Calculations on Y2CuZnAs2O2 (space group P-4m2) (+2.4% biaxial strain in the (110) plane) with MACE-MPA-0 (machine-learned potential) yield a cell volume per atom of 17 Å^3/atom.
With GGA-PBEsol, we obtain for BaSrNiGa (space group R3m) (at 2 GPa) a mean density of states in a window of roughly ±0.2 eV centred on EF of 1.045 states/eV per atom and a mean Fermi velocity ⟨vF⟩ of 2.883 10⁵ m/s.
Calculations on BaCa2PAs (space group P4mm) with GGA-PBEsol yield a CBM effective mass of 0.32 mₑ.
Calculations on Ti2WCu (space group Fm-3m) with r2SCAN+rVV10 yield a mean density of states in a window of roughly ±0.2 eV centred on EF of 0.733 states/eV per atom and a mean Fermi velocity ⟨vF⟩ of 3.808 10⁵ m/s.
With r²SCAN, we obtain for NaLiK2S2 (space group C2) a ΔEf of -1.2 eV atom⁻¹.
With GGA-PBEsol, we obtain for Ta2MoPt (space group Fm-3m) a mean density of states in a window of roughly ±0.2 eV centred on EF of 1.023 states/eV per atom and a mean Fermi velocity ⟨vF⟩ of 3.858 10⁵ m/s.
Calculations on Cd2Ag3 (space group Immm) with r²SCAN (remark: without LO-TO splitting) yield a highest-frequency Γ mode without LO–TO splitting of 141 cm^-1.
Calculations on MgCd2ZnO4 (space group Amm2) with PET-OMat-S (machine-learned potential) yield a K0 of 105 GPa.